Calculated properties

We ran a test of r2SCAN+U's magnetic order (no splitting calculated) on Sr2V2O5 (No. 40) (remark: not an altermagnet, but too close in energy to one to be ranked) and found that its average altermagnetic spin splitting (HSE06) is 0.000 eV.

When ScC3N5 (No. 174) is calculated with r2SCAN+rVV10, the net magnetization is 0.00 μB/atom.